First-principles data

We ran DD-PBE0 on HSE06 geometries on a defect pair of a Zn substitutional and interstitial Fe (Zn_Si–Fe_i) in diamond cubic Si [Fd-3m] (charge -1, spin 3/2, about C3v symmetry, nucleus: Si with 4 Si at 2.35 to 2.36 Å, 4.61 Å from the atom with the most spin, mean of 3 alike) (remark: the isotropic part lacks core polarization) and found that its isotropic ²⁹Si hyperfine coupling a is -1.99 MHz and its axial ²⁹Si hyperfine coupling b (A∥ = a + 2b) is -0.39 MHz.